Calculated properties

Compound  System  Method  Remark  Result
gaseous FeMe2  name: dimethyliron  G0W0@ωB97X-D3(BJ)//ωB97X-D3(BJ)  not checked against measurements  binding energy of occupied level 1, counted from the highest, with levels of like energy grouped 9.1 eV; binding energy of occupied level 2, counted from the highest, with levels of like energy grouped 9.3 eV; binding energy of occupied level 3, counted from the highest, with levels of like energy grouped 10.4 eV; binding energy of occupied level 4, counted from the highest, with levels of like energy grouped 11.1 eV; binding energy of occupied level 5, counted from the highest, with levels of like energy grouped 12.1 eV; binding energy of occupied level 6, counted from the highest, with levels of like energy grouped 12.5 eV
gaseous Si(NC4H8)  name: (pyrrolidino)silicon  G0W0@ωB97X-D3(BJ)//ωB97X-D3(BJ)  not checked against measurements  binding energy of occupied level 1, counted from the highest, with levels of like energy grouped 6.6 eV; binding energy of occupied level 2, counted from the highest, with levels of like energy grouped 9.5 eV; binding energy of occupied level 3, counted from the highest, with levels of like energy grouped 9.9 eV; binding energy of occupied level 4, counted from the highest, with levels of like energy grouped 10.7 eV; binding energy of occupied level 5, counted from the highest, with levels of like energy grouped 12.1 eV; binding energy of occupied level 6, counted from the highest, with levels of like energy grouped 12.5 eV
gaseous AlMe(OSiH3)  name: methyl(siloxo)aluminium  G0W0@ωB97X-D3(BJ)//ωB97X-D3(BJ)  not checked against measurements  binding energy of occupied level 1, counted from the highest, with levels of like energy grouped 7.8 eV; binding energy of occupied level 2, counted from the highest, with levels of like energy grouped 11.4 eV; binding energy of occupied level 3, counted from the highest, with levels of like energy grouped 11.5 eV; binding energy of occupied level 4, counted from the highest, with levels of like energy grouped 11.6 eV; binding energy of occupied level 5, counted from the highest, with levels of like energy grouped 12.0 eV; binding energy of occupied level 6, counted from the highest, with levels of like energy grouped 13.6 eV
gaseous W(O)Et4  name: tetraethyloxotungsten  G0W0@ωB97X-D3(BJ)//ωB97X-D3(BJ)  not checked against measurements  binding energy of occupied level 1, counted from the highest, with levels of like energy grouped 8.7 eV; binding energy of occupied level 2, counted from the highest, with levels of like energy grouped 9.0 eV; binding energy of occupied level 3, counted from the highest, with levels of like energy grouped 10.3 eV; binding energy of occupied level 4, counted from the highest, with levels of like energy grouped 10.7 eV; binding energy of occupied level 5, counted from the highest, with levels of like energy grouped 11.7 eV; binding energy of occupied level 6, counted from the highest, with levels of like energy grouped 11.8 eV
gaseous Ni(dmap)  name: (1-dimethylamino-2-propoxo)nickel  G0W0@ωB97X-D3(BJ)//ωB97X-D3(BJ)  not checked against measurements  binding energy of occupied level 1, counted from the highest, with levels of like energy grouped 6.6 eV; binding energy of occupied level 2, counted from the highest, with levels of like energy grouped 6.8 eV; binding energy of occupied level 3, counted from the highest, with levels of like energy grouped 7.3 eV; binding energy of occupied level 4, counted from the highest, with levels of like energy grouped 7.4 eV; binding energy of occupied level 5, counted from the highest, with levels of like energy grouped 7.7 eV; binding energy of occupied level 6, counted from the highest, with levels of like energy grouped 7.9 eV
gaseous Mo(allyl)(CO)  name: (allyl)(carbonyl)molybdenum  G0W0@ωB97X-D3(BJ)//ωB97X-D3(BJ)  not checked against measurements; a ground state's spin is unsure  binding energy of occupied level 1, counted from the highest, with levels of like energy grouped 6.6 eV; binding energy of occupied level 2, counted from the highest, with levels of like energy grouped 7.1 eV; binding energy of occupied level 3, counted from the highest, with levels of like energy grouped 7.3 eV; binding energy of occupied level 4, counted from the highest, with levels of like energy grouped 7.6 eV; binding energy of occupied level 5, counted from the highest, with levels of like energy grouped 9.1 eV; binding energy of occupied level 6, counted from the highest, with levels of like energy grouped 10.7 eV
gaseous Ru(allyl)Cl(CO)2  name: (allyl)dicarbonylchlororuthenium  G0W0@ωB97X-D3(BJ)//ωB97X-D3(BJ)  not checked against measurements  binding energy of occupied level 1, counted from the highest, with levels of like energy grouped 9.1 eV; binding energy of occupied level 2, counted from the highest, with levels of like energy grouped 9.6 eV; binding energy of occupied level 3, counted from the highest, with levels of like energy grouped 10.2 eV; binding energy of occupied level 4, counted from the highest, with levels of like energy grouped 10.8 eV; binding energy of occupied level 5, counted from the highest, with levels of like energy grouped 11.0 eV; binding energy of occupied level 6, counted from the highest, with levels of like energy grouped 11.5 eV
gaseous YH(OMe)2  name: hydridodimethoxoyttrium  G0W0@ωB97X-D3(BJ)//ωB97X-D3(BJ)  not checked against measurements  binding energy of occupied level 1, counted from the highest, with levels of like energy grouped 8.9 eV; binding energy of occupied level 2, counted from the highest, with levels of like energy grouped 10.3 eV; binding energy of occupied level 3, counted from the highest, with levels of like energy grouped 10.5 eV; binding energy of occupied level 4, counted from the highest, with levels of like energy grouped 14.4 eV; binding energy of occupied level 5, counted from the highest, with levels of like energy grouped 15.1 eV; binding energy of occupied level 6, counted from the highest, with levels of like energy grouped 15.2 eV
gaseous Sn(OH)(dmap)  name: (1-dimethylamino-2-propoxo)(hydroxo)tin  G0W0@ωB97X-D3(BJ)//ωB97X-D3(BJ)  -  binding energy of occupied level 1, counted from the highest, with levels of like energy grouped 8.4 eV
gaseous Ni(MeCp)  name: (methylcyclopentadienyl)nickel  G0W0@ωB97X-D3(BJ)//ωB97X-D3(BJ)  not checked against measurements  binding energy of occupied level 1, counted from the highest, with levels of like energy grouped 6.6 eV; binding energy of occupied level 2, counted from the highest, with levels of like energy grouped 7.0 eV; binding energy of occupied level 3, counted from the highest, with levels of like energy grouped 7.3 eV; binding energy of occupied level 4, counted from the highest, with levels of like energy grouped 7.5 eV; binding energy of occupied level 5, counted from the highest, with levels of like energy grouped 7.8 eV; binding energy of occupied level 6, counted from the highest, with levels of like energy grouped 8.3 eV